DFT results

When PbCdSnTe3 (P3m1, no. 156) (+2.4% biaxial strain in the (0001) plane) is calculated with r2SCAN meta-GGA, the energy relative to the unstrained cell is 7.198 meV/atom and the mean in-plane stress, positive in tension is 1.506 GPa. We ran HISS on Cu3CS4 (I-42m, no. 121) (+1% uniaxial strain along [001]) and found that its energy relative to the unstrained cell is 0.416 meV/atom and its uniaxial stress, positive in tension is 0.747 GPa. When Fe6GaGe (P4/mmm) (+3% biaxial strain in the (001) plane) is calculated with GGA-PBEsol, the energy relative to the unstrained cell is 9.376 meV/atom and the mean in-plane stress, positive in tension is 3.311 GPa. When Al3B4P5As2 (Imm2, no. 44) (-0.75% biaxial strain in the (010) plane) is calculated with r2SCAN meta-GGA, the energy relative to the unstrained cell is 1.529 meV/atom and the mean in-plane stress, positive in tension is -1.947 GPa. We ran r2SCAN meta-GGA on Ag6AsPO8 (R3, no. 146) (-4.5% biaxial strain in the (10-10) plane) and found that its energy relative to the unstrained cell is 5.455 meV/atom and its mean in-plane stress, positive in tension is -1.023 GPa. When Ni6AlTe2 (I4mm, no. 107) (+3% uniaxial strain along [001]) is calculated with PET-OMat-S (machine-learned potential), the energy relative to the unstrained cell is 2.998 meV/atom and the uniaxial stress, positive in tension is 2.281 GPa. When MgAg2MnO4 (P2/m, no. 10) (-1.5% biaxial strain in the (001) plane) is calculated with MACE-MPA-0 (machine-learned potential), the energy relative to the unstrained cell is 4.007 meV/atom and the mean in-plane stress, positive in tension is -3.551 GPa. When Mg2ZrTiO6 (R3, no. 146) (+1% biaxial strain in the (11-20) plane) is calculated with rigid-ion Morse (force field), the energy relative to the unstrained cell is 2.318 meV/atom and the mean in-plane stress, positive in tension is 3.330 GPa. We ran rev-vdW-DF2 on Bi5SbS4Te5 (P3m1, no. 156) (+1% biaxial strain in the (0001) plane) and found that its energy relative to the unstrained cell is 1.348 meV/atom and its mean in-plane stress, positive in tension is 0.722 GPa. When TaW4MoN6 (P-6m2) (+3% biaxial strain in the (11-20) plane) is calculated with r2SCAN meta-GGA (remark: doubtful), the energy relative to the unstrained cell is 41.32 meV/atom. When TmCuGe (P63mc, no. 186) (+2.4% uniaxial strain along [11-20]) is calculated with SevenNet-0 (machine-learned potential), the energy relative to the unstrained cell is 3.005 meV/atom and the uniaxial stress, positive in tension is 2.184 GPa. When CoNiSi2 (P21) (+3.6% shear strain between [010] and [001]) is calculated with PET-OMat-S (machine-learned potential), the energy relative to the unstrained cell is 4.034 meV/atom and the shear stress is 3.170 GPa. When Sn4Ge5Si5 (R3m, no. 160) (+2% biaxial strain in the (0001) plane, other dimensions held) is calculated with GGA-PBEsol, the energy relative to the unstrained cell is 9.123 meV/atom and the mean in-plane stress, positive in tension is 2.891 GPa. When Ti2Cu3 (I4/mmm) (-0.5% biaxial strain in the (001) plane) is calculated with r2SCAN meta-GGA (remark: doubtful), the energy relative to the unstrained cell is 0.232 meV/atom and the mean in-plane stress, positive in tension is -0.710 GPa. When Ba2Lu2O5 (Ima2, no. 46) (-0.75% biaxial strain in the (100) plane) is calculated with GGA-PBEsol, the energy relative to the unstrained cell is 1.149 meV/atom and the mean in-plane stress, positive in tension is -1.224 GPa. We ran EAM (force field) on TiMo4Al (C2/m, no. 12) (-1.5% uniaxial strain along [001]) and found that its energy relative to the unstrained cell is 2.501 meV/atom and its uniaxial stress, positive in tension is -3.297 GPa. When Nb3Ru4In (R-3m, no. 166) (+1.5% biaxial strain in the (0001) plane, other dimensions held) is calculated with MACE-MPA-0 (machine-learned potential), the energy relative to the unstrained cell is 9.758 meV/atom and the mean in-plane stress, positive in tension is 6.162 GPa. When TlGaSSe (P3m1) (+2.25% uniaxial strain along [1-100], other dimensions held) is calculated with r²SCAN+D3(BJ), the energy relative to the unstrained cell is 2.986 meV/atom and the uniaxial stress, positive in tension is 1.727 GPa. We ran r2SCAN meta-GGA on Ag2ZnSiO4 (Pc, no. 7) (+1.6% biaxial strain in the (001) plane) and found that its energy relative to the unstrained cell is 2.102 meV/atom and its mean in-plane stress, positive in tension is 1.782 GPa. When Mn3P (Cmcm, no. 63) (-2.4% uniaxial strain along [010], other dimensions held) is calculated with GGA-PBEsol (remark: doubtful), the energy relative to the unstrained cell is 9.184 meV/atom. We ran GGA-PBEsol on hexagonal CrSi2 (+1% uniaxial strain along [11-20]) and found that its energy relative to the unstrained cell is 1.374 meV/atom and its uniaxial stress, positive in tension is 3.858 GPa. We ran PET-OMAD-S (machine-learned potential) on Lu3Ru2Al (P4/mmm) (-1.2% biaxial strain in the (001) plane) and found that its energy relative to the unstrained cell is 2.992 meV/atom and its mean in-plane stress, positive in tension is -2.081 GPa. We ran PET-OMat-S+D3(BJ) (machine-learned potential) on C4H9NO4Se (Pc) (-0.8% biaxial strain in the (001) plane) and found that its energy relative to the unstrained cell is 0.142 meV/atom and its mean in-plane stress, positive in tension is -0.298 GPa. When Hg2Cd3Se4Te (Imm2, no. 44) (+2% biaxial strain in the (100) plane, other dimensions held) is calculated with SOGGA11, the energy relative to the unstrained cell is 5.017 meV/atom and the mean in-plane stress, positive in tension is 1.459 GPa. When cubic TiS2 (Fd-3m, no. 227) (+1.12% shear strain between [001] and [110]) is calculated with GGA-PBEsol, the energy relative to the unstrained cell is 0.287 meV/atom and the shear stress is 0.455 GPa. We ran EAM (force field) on Mg5Zr4 (I4/mmm, no. 139) (-2% biaxial strain in the (110) plane) and found that its energy relative to the unstrained cell is 5.379 meV/atom and its mean in-plane stress, positive in tension is -2.073 GPa. When C6H6BFO2 (P21/c) (+2% biaxial strain in the (010) plane) is calculated with rVV10, the energy relative to the unstrained cell is 0.834 meV/atom and the mean in-plane stress, positive in tension is 0.659 GPa. When Ni2AuSn4 (R-3m, no. 166) (+2.4% biaxial strain in the (11-20) plane) is calculated with PET-MAD-S 1.6 (machine-learned potential), the energy relative to the unstrained cell is 10.20 meV/atom and the mean in-plane stress, positive in tension is 3.300 GPa. We ran MACE-MPA-0 (machine-learned potential) on Sr4In3Al (Pmm2) (+1.2% shear strain between [100] and [001]) and found that its energy relative to the unstrained cell is 0.160 meV/atom and its shear stress is 0.124 GPa. We ran GGA-PBEsol on TiCo7 (Fm-3m, no. 225) (-2.25% biaxial strain in the (001) plane) and found that its energy relative to the unstrained cell is 10.09 meV/atom and its mean in-plane stress, positive in tension is -6.526 GPa. We ran PET-OMAD-S (machine-learned potential) on RuNiCu (Imm2, no. 44) (+2.4% uniaxial strain along [010]) and found that its energy relative to the unstrained cell is 2.758 meV/atom and its uniaxial stress, positive in tension is 3.157 GPa. We ran GFN1-xTB (tight binding) on Bi2Te3 (Fdd2, no. 43) (-1% biaxial strain in the (100) plane) (remark: doubtful: it relaxed to a cell whose proportions differ from the given one's by over 8%) and found that its energy relative to the unstrained cell is 0.892 meV/atom and its mean in-plane stress, positive in tension is -0.504 GPa.